DFT results

Calculations on a surface Al atom (bonded to 3 O, and to Cl of the adsorbate; 0.2 Å below the adsorbate-free surface's top heavy atom) beside intact adsorbed HfCl4 on bare amorphous Al2O3 (coverage 0.90 per nm²) with r²SCAN ΔSCF on r²SCAN+rVV10 geometries (remark: its lab check passed, but had no case like this; one small patch, and a learned potential made the glass; at best metastable, as a reacted form is lower) yield an E_B(Al 2p3/2) − E_B(substrate Al 2p3/2) of 0.05 eV, a ΔBE_initial(Al 2p3/2) vs. substrate peak of -0.06 eV and a final-state term of ΔE_B(Al 2p3/2) relative to the substrate peak of 0.11 eV.
With PBEsol ΔSCF on r²SCAN+rVV10 geometries, we obtain for a surface Al atom (bonded to 6 Ru and 2 Al, and to O of the adsorbate; 0.1 Å above the adsorbate-free surface's top heavy atom) beside intact adsorbed hexafluoroacetylacetone (enol) on bare RuAl(110) (coverage 1.00 per nm²) (remark: its lab check passed, but had no case like this) an E_B(Al 2p3/2) − E_B(substrate Al 2p3/2) of 0.70 eV.
Calculations on a surface Al atom (bonded to 6 Ni and 2 Al, and to O of the adsorbate; 0.2 Å above the adsorbate-free surface's top heavy atom) beside intact adsorbed iPrOH on pristine NiAl(110) (surface concentration Γ = 1.08 nm⁻²) with PBEsol ΔSCF on r²SCAN+rVV10 geometries (remark: its lab check passed, but had no case like this) yield an E_B(Al 2p3/2) − E_B(substrate Al 2p3/2) of 0.41 eV.
With r²SCAN ΔSCF on r²SCAN+rVV10 geometries, we obtain for a surface Al atom (bonded to 3 N, and to N of the adsorbate; 0.1 Å above the adsorbate-free surface's top heavy atom) beside the adsorbed product of the step SiMe3(NMe2) → SiMe3* + NMe2* on pristine AlN(10-10) (surface concentration Γ = 1.08 nm⁻²) (remark: its lab check passed, but had no case like this; the product may have lower forms) an E_B(Al 2p3/2) − E_B(substrate Al 2p3/2) of 0.36 eV, a ΔBE_initial(Al 2p3/2) vs. substrate peak of 0.19 eV and a final-state term of ΔE_B(Al 2p3/2) relative to the substrate peak of 0.17 eV.